When H2O* + O* → 2 OH* on Rh(211) with 7.5 O/nm² precoverage (simulation cell of 1.07 nm² in the surface plane) is calculated with harmonic transition-state theory on r2SCAN+rVV10//rev-vdW-DF2 (remark: the same calculation in rev-vdW-DF2 missed its lab check on clean surfaces' barriers; the layer rearranges into a higher form than its reference, and a lower one may exist; the slab's lower magnetic state isn't used), the common logarithm of the rate constant of the forward reaction in s⁻¹ per site, at 200 °C and unit coverages is 11.4, the common logarithm of the rate constant of the forward reaction in s⁻¹ per site, at 300 °C and unit coverages is 11.5, the common logarithm of the rate constant of the forward reaction in s⁻¹ per site, at 400 °C and unit coverages is 11.6 and the base-10 logarithm of the per-site reverse rate constant in s⁻¹ at 300 °C and unit coverages is 4.8.

When Ir(acac)(CO)2* → Ir(acac)(CO)* + CO* on Ir(211) with 7.7 NH nm⁻² preadsorbed (1.82 nm² cell, acac: acetylacetonate) is calculated with harmonic transition-state theory on RPBE//rev-vdW-DF2 (remark: it may split as it lands; the barrier may be far too high, as the path may not begin at the reactant's lowest pose; the surface itself rearranges; the layer rearranges into a higher form than its reference, and a lower one may exist; may be too fast, as any rise to the separated fragments isn't counted; the reactant is unbound in this method, so this means little), the decadic logarithm of the forward rate coefficient in s⁻¹ at 200 °C is 5.7, the decadic logarithm of the forward rate coefficient in s⁻¹ at 300 °C is 6.9 and the decadic logarithm of the forward rate coefficient in s⁻¹ at 400 °C is 7.8.

We ran harmonic transition-state theory on RPBE//rev-vdW-DF2 on the reaction Ru(CH2CHCH2)2(cod)* → Ru(CH2CHCH2)2* + cod* on Ru(0001) precovered with 10.1 H per nm² (1.59 nm² cell, cod: 1,5-cyclooctadiene) (remark: the search may have missed a lower arrangement of the layer; DFT didn't follow the whole path; may be too fast, as any rise to the separated fragments isn't counted; the reactant is unbound in this method, so this means little) and found that its decadic logarithm of the forward rate coefficient in s⁻¹ at 200 °C is -6.3, its decadic logarithm of the forward rate coefficient in s⁻¹ at 300 °C is -2.7 and its decadic logarithm of the forward rate coefficient in s⁻¹ at 400 °C is -0.2.

When the reaction CH3OH* → CH3* + OH* on Mo(110) precovered with 1.8 CH2CHCHCH2 per nm² (1.12 nm² cell) is calculated with harmonic transition-state theory on optB88-vdW//rev-vdW-DF2 (remark: the same calculation in rev-vdW-DF2 missed its lab check on clean surfaces' barriers; the layer has a lower arrangement that the search missed), the decadic logarithm of the forward rate coefficient in s⁻¹ at 200 °C is 5.0, the decadic logarithm of the forward rate coefficient in s⁻¹ at 300 °C is 6.6, the decadic logarithm of the forward rate coefficient in s⁻¹ at 400 °C is 7.7 and the base-10 logarithm of the per-site reverse rate constant in s⁻¹ at 300 °C and unit coverages is -10.1.